Calculated properties

[HSE06 hybrid DFT] an N vacancy near the interface of SiO2 on GaN(1-100), 0.5 Å into the GaN from interface 1, at a site bonded to 3 Ga + 1 Si (remark: one site in one model; one charge is only metastable; this method missed its lab check): optical (vertical) defect level for charge -3 → -2, referenced to the valence band edge of GaN = 3.73 eV, reorganization energy in the final charge state, q = -3 → -2 = 0.93 eV, configuration coordinate displacement ΔQ for the -2/-3 transition = 4.7 amu^½ Å